{"formula": "dehydrated surface of amorphous SiO2 bearing strained, exposed Si centers and 1.4 free OH groups per square nanometer", "case": "butanethiol adsorbed, slab cell with a surface area of 1.45 nm²", "xc": "optB88-vdW//r²SCAN+rVV10", "remark": "not checked against measurements; one patch of a glass that a learned potential made; the slab has a lower form", "energy of molecular adsorption, with negative values meaning bound [eV]": -1.35}
{"formula": "bare (0001) face of ruthenium", "case": "(tert-butylimido)tris(dimethylamido)tantalum adsorbed on a full inhibitor layer of (dimethylamino)trimethylsilane (bound by SiMe3(NMe2) → SiC5H14N* + ½ H2; 1.9 per nm²), less one molecule per cell,, slab cell with a surface area of 1.57 nm²", "xc": "optB88-vdW//r²SCAN+rVV10", "remark": "not checked against measurements", "energy of molecular adsorption, with negative values meaning bound [eV]": -1.94}
{"formula": "a-Si3N4 surface bearing 4.3 NH2 groups and 4.3 NH groups per nm²", "case": "1,3-dimethylimidazol-2-ylidene adsorbed, slab cell with a surface area of 1.16 nm²", "xc": "rev-vdW-DF2//r²SCAN+rVV10", "remark": "not checked against measurements; one patch of a glass that a learned potential made; the slab has a lower form", "energy of molecular adsorption, with negative values meaning bound [eV]": -0.89}
{"formula": "bare (110) face of tungsten", "case": "tetrakis(dimethylamido)hafnium adsorbed on a full inhibitor layer of 1-hexyne (bound by BuCCH → C6H9* + ½ H2; 5.4 per nm²), less one molecule per cell,, slab cell with a surface area of 1.48 nm²", "xc": "optB88-vdW//r²SCAN+rVV10", "remark": "not checked against measurements", "energy of molecular adsorption, with negative values meaning bound [eV]": -0.76}
{"formula": "amorphous HfO2 with 6.7 OH/nm²", "case": "H2 adsorbed on a full inhibitor layer of butanethiol (bound by BuSH + OH* → C4H9S* + H2O; 3.3 per nm²), slab cell with a surface area of 1.19 nm²", "xc": "optB88-vdW//r²SCAN+rVV10", "remark": "r2SCAN+rVV10 missed its lab check on layers' densities and losses; one patch of a glass that a learned potential made", "energy of molecular adsorption, with negative values meaning bound [eV]": -0.04}